1. Ti2TaSb (P42/mmc), Nb substituting for Ta, 1 in 8: HSE03 electronic density of states near the Fermi level (within about 0.4 eV) 1.098 states/eV per atom
2. Sr3Zn8Ga3 (C2/m), neutral missing Zn atom (6-fold site), 28-site supercell: WC electronic density of states near the Fermi level (within about 0.4 eV) 0.414 states/eV per atom
3. D03-ordered Fe3Al, Pt dopant on a Fe site (next to 4 Al and 4 Fe), 8.33% Pt doping: PBEsol+DMFT maximum long-time d-shell magnetic moment in the paramagnetic phase 2.366 μ_B, largest equal-time local magnetic moment of any d shell 2.643 μ_B
4. (110)-oriented MgNbZn2 surface (P4/mmm), t_film = 8.3 Å: DFT (LDA) E_vac − E_F 4.16 eV